trigonal Cd2SnS3 [P-3m1]
functional: MACE-MPA-0 (machine-learned potential)
E_form: -0.47 eV per atom

trigonal Cd6STe5 [P3m1]
functional: DFT (PBEsol)
E_form: -0.39 eV per atom